According to r2SCAN+SOC, the Ba_{Ca} defect in CaCu3S3 (space group R-3) (1 in every 8 substituted) (remark: doubtful: it includes the strain energy of another functional's geometry) has a substitution energy of 0.56 eV.
At the r2SCAN+rVV10 level, the Ni_{Au} defect in AcAuAsH (space group P3m1) (1 in every 8 substituted) (remark: doubtful) shows a substitution energy of -0.49 eV.
According to r2SCAN+D3(BJ), the Pt_{Ag} defect in silver tricyanomethanide (AgC4N3) (space group Ima2) (1 in every 6 substituted) has a substitution energy of 1.19 eV.
According to PBEsol, the Lu_{Sr} defect in orthorhombic strontium stannate (space group Pnma) (1 in every 8 substituted) has a substitution energy of -0.35 eV.
At the r²SCAN level, the Al_{Fe} defect in Ni3Fe (space group P63/mmc) (1 in every 6 substituted) shows a substitution energy of -1.01 eV.
At the PBEsol level, the Mg_{Na} defect in NaAgF2 (space group R-3m) (1 in every 7 substituted) shows a substitution energy of -1.64 eV.
According to HSE06, Sn substituting for Al (next to 1 Al) in Ca5Al4 (space group C2/m) (1 in 16) has a substitution energy of -1.33 eV.
At the r²SCAN level, Mo substituting for W in WAl3 (space group Pmm2) (1 in 8) shows a substitution energy of -0.41 eV.
At the r2SCAN+rVV10 level, the Ba_{Sr} defect in Sr2Pd3 (space group C2/c) (1 in every 12 substituted) (remark: doubtful: it includes the strain energy of another functional's geometry) shows a substitution energy of 0.07 eV.
At the HSE06 level, Pb substituting for Ag in Mg3Ag2Ga9 (space group C2/m) (1 in 4) shows a substitution energy of 1.43 eV.
At the HSE06 level, Si substituting for C in Lu3TlC (space group Pm-3m) (1 in 8) shows a substitution energy of 2.31 eV.
At the HSE06 level, S substituting for As (next to 3 Al and 1 In) in In2Al4As3Sb3 (space group P1) (1 in 6) shows a substitution energy of 0.57 eV.
According to r²SCAN, the Sc_{Hf} defect (13-fold site) in Hf5Te4 (space group I4/m) (1 in every 15 substituted) has a substitution energy of -0.69 eV.
At the OFR2 level, In substituting for Al in Rh6Al2B (space group Fm-3m) (1 in 8) (remark: doubtful: it includes the strain energy of another functional's geometry) shows a substitution energy of 0.84 eV.
According to HSE06, Sb substituting for Sn (4-fold site) in Ba2Ag4Sn3Bi (space group P-4m2) (1 in 12) has a substitution energy of -0.22 eV.
At the r2SCAN+SOC level, the Cd_{Zn} defect in La6CoZn2 (space group P-62m) (1 in every 6 substituted) (remark: doubtful: it includes the strain energy of another functional's geometry) shows a substitution energy of -0.20 eV.
At the PET-OMat-S (machine-learned potential) level, Ni substituting for Pt in TaPt (space group P4/nmm) (1 in 16) shows a substitution energy of 0.80 eV.
At the OFR2 level, the Bi_{Sn} defect in PtPd9Sn2 (space group P4/mmm) (1 in every 4 substituted) (remark: doubtful: it includes the strain energy of another functional's geometry) shows a substitution energy of 1.09 eV.
According to PBEsol, the Pb_{Sn} defect in PdAgSn4 (space group P4/mmm) (1 in every 16 substituted) has a substitution energy of 0.29 eV.
At the PBEsol level, the Cd_{In} defect in D019 Ti3In (1 in every 6 substituted) shows a substitution energy of 0.80 eV.
According to HSE06, the Sb_{Te} defect in Pb2CdSeTe2 (space group P-3m1) (1 in every 8 substituted) (remark: doubtful: it includes the strain energy of another functional's geometry) has a substitution energy of 1.66 eV.
At the PBEsol level, Sc substituting for Zr in YZr2Zn9 (space group C2/m) (1 in 6) shows a substitution energy of -0.05 eV.
At the HSE06 level, Ga substituting for Zn in LaAuZnAs2 (space group P3m1) (1 in 9) shows a substitution energy of 0.83 eV.
At the r2SCAN+D3(BJ)-ATM level, the Te_{As} defect in CaCuAs (space group P63/mmc) (1 in every 8 substituted) shows a substitution energy of 0.88 eV.
At the PBEsol level, Ca substituting for Sn in alpha-Sn (space group Fd-3m) (1 in 32) shows a substitution energy of 0.95 eV.
According to PBEsol, Ag substituting for Pd in LaYPd2 (space group P4/mmm) (1 in 16) has a substitution energy of 1.04 eV.
According to PBEsol, the Ga_{In} defect in Mg6PtIn2 (space group P31m) (1 in every 12 substituted) has a substitution energy of -0.01 eV.
According to PET-OMAD-S (machine-learned potential), Na substituting for K in K2Te3 (space group Pnma) (1 in 24) (remark: doubtful: it relaxed to a cell whose proportions differ from the given one's by over 8%) has a substitution energy of 0.50 eV.
According to optPBE-vdW, the Bi_{Y} defect (site 1 of 2) in Y6SiS5 (space group C2/m) (1 in every 18 substituted) (remark: doubtful: it includes the strain energy of another functional's geometry) has a substitution energy of 3.78 eV.
At the PBEsol level, Cl substituting for N (site 2 of 7) in HfZr5TiN7 (space group Cm) (1 in 21) shows a substitution energy of 2.72 eV.
At the HSE06 level, the S_{As} defect in wurtzite gallium(III) arsenide (1 in every 24 substituted) (remark: doubtful: it includes the strain energy of another functional's geometry) shows a substitution energy of 0.86 eV.
At the PBEsol level, the Ge_{Ga} defect (next to 4 Sb) in ordered GaAs0.5Sb0.5 (space group P3m1) (1 in every 16 substituted) (remark: doubtful) shows a substitution energy of 0.83 eV.